Simulation summary

Within HSE, tetragonal ordered PbSe₀.₅Te₀.₅ (space group P4/nmm, no. 129) is found to have a formation energy of -0.52 eV/atom. Within r²SCAN, a chromium substitutional on germanium (Cr(Ge)) in hexagonal Hf₅Ge₃ (space group P6₃/mcm, no. 193) (substitution level 1/12) is found to have a lattice constant a of 7.944 Å, a lattice constant c of 5.565 Å, a mean distance from the doped site to its 11 nearest neighbours of 2.846 Å and a change in volume per atom of 0.138 %.